DFT results

Formula	Space group	Case	Theory	Remark	Result
Si(001)-(2×1)-H surface, one P atom located just below the surface reaction site	-	reaction BH3(g) + H* → BH2* + H2(g) (exchange with a surface group; the two bonds swap partners) at a surface Si atom, A = 2.36 nm² per surface cell	rev-vdW-DF2//r²SCAN+rVV10	not checked against measurements; a higher saddle may lie on the way; the saddle covers only a later part of the step	activation energy from the adsorbed state 0.63 eV; E<sub>TS</sub> relative to separated reactants -0.21 eV
aqueous-phase reaction between HOCl and Si(OH)<sub>2</sub>(GeH<sub>3</sub>)<sub>2</sub> forming HCl and Si(OH)<sub>2</sub>(GeH<sub>3</sub>)(OGeH<sub>3</sub>)	-	pure water as a continuum only, non-dissociated solutes at 1 mol/L	r²SCAN-D4/SMD//B3LYP-D4	checked against only a few measurements	ΔG<sub>rxn</sub> at 25 °C -380.2 kJ/mol
the second transition state in the aqueous cleavage of the Ge-Ge bond of Ge(GeH3)3-GeH3 (a cluster model of germanium) by OH⁻	-	3 further explicit waters, etchant at 1 mol/L, direct path with no adduct; at this point: H transfer	B3LYP-D4/C-PCM	-	Ge(central)–Ge(leaving) bond length 4.148 Å; modulus of the imaginary frequency ω<sub>i</sub> 1312 cm⁻¹
H interstitial in amorphous In-Ga-Zn-O (In:Ga:Zn = 4:1:1)	-	N = 174 atoms, sample 1	r2SCAN	a learned potential made the glass; not checked against measurements	average energy across every O site relative to the most stable form found, +1 charge state 1.06 eV; site-to-site energy standard deviation over all O sites, charge +1 0.44 eV
aqueous hydrolysis of the silicon–nitrogen bond by H2O in silicon nitride modeled as the Si(NHSiH<sub>3</sub>)(NH<sub>2</sub>)<sub>2</sub>-NH<sub>2</sub> cluster	-	associative pathway in pure water, 3 extra explicit H2O	ωB97M-V/SMD//B3LYP-D4	this method missed its lab check	G<sub>rel</sub> of the reactant complex (RC) at 25 °C, with the infinitely separated reactants set to zero 11.0 kJ/mol; ΔG<sub>TS1</sub> relative to the sum of the isolated reactants (Si–O bond making, T = 25 °C) 78.0 kJ/mol; ΔG(INT1, adduct) at 25 °C relative to separated reactants -7.4 kJ/mol; Gibbs energy ΔG of transition state 2 (transfer of hydrogen) relative to the infinitely separated reactants at 25 °C 18.6 kJ/mol; Gibbs free energy of the second intermediate (adduct) relative to the separated reactants at 25 °C 1.6 kJ/mol; G(INT3, adduct) − G(separated reactants) at 25 °C -17.9 kJ/mol
amorphous InGaZnO4	-	In atom (neighbours O at 2.15, 2.17, 2.18, 2.21, 2.23 and 2.24 Å; nearest metal Zn at 3.07 Å; 6.02 Å from the defect) at an O vacancy holding one H (charge 0; as H on metal; the missing O was bonded to 2 In, 1 Ga and 1 Zn; nearest metals Ga at 2.1 Å, In at 2.2 Å, Zn at 2.3 Å, In at 2.3 Å and Zn at 3.3 Å)	HSE06 on r²SCAN geometries	not checked against measurements; a learned potential made the glass; the structure isn't a minimum in HSE06; it may ionize in a larger cell; this method's Ga and In couplings were 30 to 70% too small in two measured radicals; the isotropic part lacks core polarization; this form is never the stable one in HSE06	isotropic hyperfine constant A<sub>iso</sub> of ¹¹⁵In 80.0 MHz; ¹¹⁵In A-tensor principal value (smallest by absolute value) 79.0 MHz; ¹¹⁵In hyperfine coupling tensor principal component (intermediate in magnitude) 79.0 MHz; largest-magnitude principal value of the ¹¹⁵In hyperfine tensor 83.0 MHz
gaseous LaH	-	name: lanthanum monohydride	B2GP-PLYP-D3(BJ)//ωB97X-D3(BJ)	-	singlet–triplet electronic energy gap (E<sub>T</sub> − E<sub>S</sub>) 0.13 eV
amorphous In-Ga oxide (In:Ga = 2:1)	-	H atom (of a hydroxyl; nearest O at 1.016 and 1.54 Å; its O has Ga at 1.91 Å (which has 4 O), Ga at 1.95 Å (5 O)) at interstitial H (charge +1; as a hydroxyl; nearest metals Ga at 2.3 Å, Ga at 2.5 Å, In at 2.7 Å, In at 3.1 Å and In at 3.3 Å)	r2SCAN	such values missed their lab check, which had only other elements; a learned potential made the glass; includes a lasting rearrangement of the glass	C_Q(²H) 0.156 MHz; quadrupole asymmetry parameter η 0.15
bare Si(001)-2×1 surface	-	reaction Si3H8(g) → Si2H5* + SiH3* (dissociative adsorption; the two halves go to facing atoms of two dimer rows) at whichever two nearby dimer atoms give the lowest path (bare Si and bare Si), A = 2.36 nm² per surface cell	RPBE//r²SCAN+rVV10	r2SCAN+rVV10 missed its lab check on barriers; a lower path may exist; a state with two lone dangling bonds may have a lower, spin-polarized form; its electronic state is in doubt	activation energy from the adsorbed state 1.20 eV; E<sub>TS</sub> relative to separated reactants 1.39 eV; reverse barrier height E<sub>b</sub>,rev 2.58 eV; energetic span of the reaction path (largest rise from any state to a later one) 1.39 eV
bare Cu(111) surface	-	reaction AlMe2(OiPr) → AlMe(OiPr)* + Me* (AlMe2(OiPr) = isopropoxodimethylaluminium) at a full inhibitor layer of acetylacetone (enol) (bound by Hacac → C5H7O2* + ½ H2; 2.7 per nm²), A = 1.48 nm² per cell	rev-vdW-DF2//r²SCAN+rVV10	not checked against measurements; the inhibitors move aside, over an unknown barrier	ΔE, separated reactants → adsorbed products -1.09 eV
gas-phase reaction cyclo[C(CH2CH3)CH2CH2CH2CH2CH] → cyclo[C(CH2CH3)CHCH2CH2CHCH] + H2	-	-	PBE0-D3(BJ)	the same calculation in ωB97M-V missed its lab check on main-group barriers	activation enthalpy ΔH‡ at 298 K, one step 246.6 kJ/mol; Eyring activation entropy at 298 K and 1 bar (single step) -2 J/(mol K)
dangling bond on a Ga atom back-bonded to two As and one O, near the interface between Al<sub>2</sub>O<sub>3</sub> and In<sub>0.5</sub>Ga<sub>0.5</sub>As(001) terminated by cations	-	0.5 Å into the In0.5Ga0.5As from interface 2, the lower cation-terminated (001) face of In0.5Ga0.5As against Al2O3, total charge 0, reaction: Ga• + H2O → Ga-OH + H	r2SCAN	one path at one site in one model; the released atom ends up bonded, not free; not checked against measurements	TS energy referenced to the separated reactants, neutral dangling bond and gas-phase H<sub>2</sub>O 0.38 eV
gas-phase DI channel e⁻ + TeHCl → 2e⁻ + TeH⁺ + Cl	-	-	PBE0-D3(BJ)//ωB97X-D3(BJ)	not checked against measurements	0 K thermochemical limit for the reaction 11.57 eV
oxidative addition reaction RhCl(PF3)2 + H2 → RhH2Cl(PF3)2 in the gas phase	-	-	transition-state theory with Eckart tunneling on PBE0-D3(BJ)//ωB97X-D3(BJ)	the same calculation in ωB97M-V missed its lab check on rates; in ωB97M-V at 300 °C it's limited by collisions, so only an upper bound; overstated, as the saddle lies below the reactants; may be far slower at low pressure	log10 of the high-pressure-limit rate constant (cm³ molecule⁻¹ s⁻¹) at 100 °C -8.8; log10 of the high-pressure-limit rate constant (cm³ molecule⁻¹ s⁻¹) at 200 °C -8.9; log10 of the high-pressure-limit rate constant (cm³ molecule⁻¹ s⁻¹) at 300 °C -9.2; log10 of the high-pressure-limit rate constant (cm³ molecule⁻¹ s⁻¹) at 400 °C -9.5
hydrogen-terminated germanium (111) with one hydrogen atom on every surface atom	-	band of the bend of GeH bonded to three Ge (2 modes per cell) at the reacting site before the step Ge-H* + HfCl4 → Ge-HfCl3* + HCl, in-plane cell area of 1.2 nm²	rev-vdW-DF2	not checked against measurements	surface-normal component of the infrared intensity per cell 0.0 km/mol
SrPd2Ge2	I4/mmm	r2SCAN structure	PBEsol + Boltzmann transport with a constant mean free path	the same calculation in r2SCAN missed its lab check	ordinary R<sub>H</sub> at 295 K (H ∥ a, low-field limit, negative if electron-like) 0.180 ×10⁻¹⁰ m³/C; ordinary weak-field Hall coefficient at 295 K with the field along the c axis (negative for electron-like carriers) 0.846 ×10⁻¹⁰ m³/C; ordinary Hall effect (OHE) coefficient averaged over orientations at 295 K (weak field, negative for electrons) 0.402 ×10⁻¹⁰ m³/C